Calculated properties

Within HSE06 hybrid DFT, In on Hf's site next to interstitial Cu in monoclinic HfO2 [P21/c] (charge -1, spin 1/2, about C1 symmetry, nucleus: Hf with 7 O at 2.08 to 2.30 Å and 1 Cu at 2.58 Å, 2.58 Å from the atom with the most spin) (remark: hardly checked against measurements for such a metal; this charge is never the stable one; the orbital term is left out, and may be large; the isotropic part lacks core polarization) is found to have a ¹⁷⁷Hf isotropic hyperfine parameter a_iso of 32.4 MHz and an axial part (A∥ − A_iso)/2 of the ¹⁷⁷Hf hyperfine tensor of 8.70 MHz. A substitutional Ag impurity at the Hf site (Ag_Hf) in ordered Hf₀.₅Zr₀.₅O₂ [Pc] (polar orthorhombic phase, Hf and Zr in alternate (001) planes, charge +1, spin 1, about C1 symmetry, nucleus: Hf with 7 O at 2.03 to 2.24 Å, 2.24 Å from the atom with the most spin) was studied in PBEsol on HSE06 geometries (remark: hardly checked against measurements for such a metal; a lower, rearranged state exists; the isotropic part lacks core polarization), where its ¹⁷⁷Hf isotropic hyperfine parameter a_iso equals -5.19 MHz and its axial part (A∥ − A_iso)/2 of the ¹⁷⁷Hf hyperfine tensor equals -0.15 MHz.